First-principles data

Neutral antisite tin on the sulfur sublattice (SnS) (next to 2 Ge and 1 Si) in SnSiGe$_{2}$S$_{4}$Se$_{4}$ [Pm, monoclinic] (24-atom cell, from the pure elements) was studied in PET-OMAD-S (machine-learned potential) (remark: doubtful: it includes the strain energy of another functional's geometry), where its defect formation energy equals 0.40 eV.
GeSi$_{3}$ [C2/m, monoclinic] was studied in DFT-PBE, where its volume equals 21.3 Å^3/atom.
Within DFT-PBEsol, the (110) surface of L10 AuCu [P4/mmm] (10.0 Å film) is found to have a surface energy per unit area of 1.46 J/m².
WTa$_{2}$ intermetallic [Fmmm, orthorhombic] was studied in PET-OMAD-S (machine-learned potential), where its volume equals 16.9 Å^3/atom.
A neutral H interstitial in hexagonal Gd2O3 [P-3m1] (30-atom cell, O-rich) was studied in DFT-PBEsol, where its defect formation energy equals 1.88 eV.
A substitutional tin impurity at the arsenic site (SnAs) in Cs$_{2}$SiAs$_{2}$ [Ibam, orthorhombic] (25% Sn) was studied in PBE+D3(BJ), where its net μ$_{spin}$ per cell equals 0.969 μB and its largest atomic spin magnetic moment equals 0.663 μB.
the calcium copper phosphide CaCuP [P6$_{3}$/mmc, hexagonal] was studied in DFT-PBEsol, where its density of electronic states g(E) within roughly 0.4 eV on either side of the Fermi level equals 0.204 states/eV per atom.
A sheet of Ga3P3H2 [R3m] (2 layers) was studied in r²SCAN+rVV10 (remark: doubtful), where its conduction band minimum below the vacuum level equals 1.97 eV.
Within DFT-PBEsol, a neutral Bi-on-Te antisite (site 5 of 6) in a sheet of ScBiSb2Te6 (20-atom cell) (remark: doubtful) is found to have a vacuum work function of 5.42 eV.
Within DFT-r2SCAN, the (010) surface of Ni2GeSi [Pmc21] (5.6 Å film) (remark: doubtful: it includes the strain energy of another functional's geometry) is found to have a surface energy per unit area of 2.13 J/m².
ScInGa$_{3}$AlN$_{6}$ [Cm, monoclinic] was studied in AM05, where its electron effective mass equals 0.20 m₀.
In4GaAlN6 [Cm] was studied in DFT-PBEsol, where its formation energy referenced to the P31m phases of Ga$_{5}$AlN$_{6}$ and In$_{5}$AlN$_{6}$ equals -2.197 meV per atom and its orientationally averaged effective hole mass (harmonic average) equals 0.254 m₀.
A (11$\bar{2}$0) slab of Ti$_{4}$CN$_{3}$ [R$\bar{3}$m, rhombohedral] (6.0 Å film) was studied in DFT-PBEsol, where its vacuum work function equals 3.62 eV.
A (001) slab of Ni$_{3}$Bi$_{4}$ intermetallic [C2/m, monoclinic] (10.9 Å film) was studied in r²SCAN+rVV10, where its density of electronic states g(E) within roughly 0.2 eV on either side of the Fermi level equals 0.566 states/eV per atom.
Within DFT-HSE06, a (110) slab of tetragonal SiS$_{2}$ (11.4 Å film) is found to have a calculated electronic band gap of 3.52 eV.
the tantalum nitride TaN [P$\bar{6}$2m, hexagonal] was studied in DFT-PBEsol, where its unit-cell edge length a equals 5.177 Å, its unit-cell edge length c equals 2.893 Å, its density ρ equals 14.46 g/cm3, its mean distance to the closest neighbouring atom equals 2.074 Å and its closest atom–atom distance equals 2.036 Å. Measurements on it find a = 5.185, c = 2.908 Å (ε, hexagonal, powder, Debye-Scherrer X-ray diffraction) and a density of 14.1 g/cm³ (hexagonal, directly measured, not X-ray density).
Within RPBE, the tantalum molybdenum iridium silicide TaMoIr$_{2}$Si$_{2}$ [Pmc2$_{1}$, orthorhombic] is found to have a magnetic moment per atom of 0.07 μB/atom.
Within DFT-r2SCAN, beta-Ag$_{2}$Te (remark: doubtful: it includes the strain energy of another functional's geometry) is found to have a formation energy from the elements of -0.08 eV atom⁻¹. Experiment gives it a formation enthalpy of -0.124 eV/atom (monoclinic, 298 K).
Within revTPSS, ZrSeTe [P3m1] is found to have a density of electronic states g(E) within roughly 0.4 eV on either side of the Fermi level of 0.258 states/eV per atom.
A (11$\bar{2}$0) slab of gallium aluminum arsenide Ga$_{3}$AlAs$_{4}$ [P3m1, trigonal] (6.0 Å film) was studied in WC (remark: doubtful: it includes the strain energy of another functional's geometry), where its surface energy per unit area equals 0.68 J/m².
A substitutional gallium impurity at the magnesium site (GaMg) (next to 1 Se and 3 Te) in CdMg$_{3}$SeTe$_{3}$ [Pmm2, orthorhombic] (1 in 12) was studied in MACE-MPA-0 (machine-learned potential), where its substitutional energy equals 1.78 eV.
InGaAsSb [P3m1, trigonal] was studied in DFT-PBEsol, where its unit-cell edge length a equals 4.293 Å and its unit-cell edge length c equals 7.150 Å.
Within DFT (LDA), the (101) surface of rutile GeO2 [P42/mnm] (4.8 Å film) is found to have an ionization energy of 8.55 eV.
A substitutional silicon impurity at the nitrogen site (SiN) in a sheet of BN (1 in 16) was studied in DFT-PBEsol, where its unit-cell edge length a equals 2.513 Å, its vertical distance between the top and bottom atoms equals 1.799 Å, its mean distance between the dopant and its 3 nearest neighbours equals 1.948 Å and its areal strain based on area per atom equals 0.656 %.
A (010) slab of TaNb intermetallic [Cmmm, orthorhombic] (4.6 Å film) was studied in SevenNet-0 (machine-learned potential), where its surface energy per unit area equals 2.19 J/m².
B substituting for Be in BeZnO2 [P3m1] (1 in 9) was studied in DFT-PBE, where its substitutional energy equals 2.78 eV.
The (11-20) surface of RuCo3Ni2 [P3m1] (6.3 Å film) was studied in DFT-PBEsol, where its density of electronic states g(E) within roughly 0.2 eV on either side of the Fermi level equals 1.363 states/eV per atom, its spin polarisation of the electronic states near the Fermi level equals -52.74 % and its largest atomic spin magnetic moment equals 1.918 μB.
Within DFT-PBEsol, GeSiCSn [R3m, rhombohedral] is found to have a density of electronic states g(E) within roughly 0.4 eV on either side of the Fermi level of 0.225 states/eV per atom.
Within PBE+D3(BJ), BiSbTe2S [Cm] is found to have a density ρ of 6.789 g/cm3, a mean distance to the closest neighbouring atom of 2.922 Å, a unit-cell edge length a of 20.14 Å, a b of 4.197 Å, a unit-cell edge length c of 7.203 Å and a lattice angle β of the conventional cell of 96.62 deg.
Within DFT-PBEsol, a neutral vacancy on the nitrogen sublattice (VN) (next to 4 Hf and 2 Zr) in hafnium zirconium nitride HfZrN$_{2}$ [P4/mmm, tetragonal] (under -0.8% of biaxial strain in the (001) plane, 32-atom cell) is found to have a density of electronic states g(E) within roughly 0.4 eV on either side of the Fermi level of 0.330 states/eV per atom.
Within DFT-PBE, WSiGe [Pmmn, orthorhombic] is found to have a volume of 14.5 Å^3/atom.
The (10-10) surface of wurtzite MgTe [P63mc] (15.8 Å film) was studied in MACE-MPA-0 (machine-learned potential), where its surface energy per unit area equals 0.29 J/m².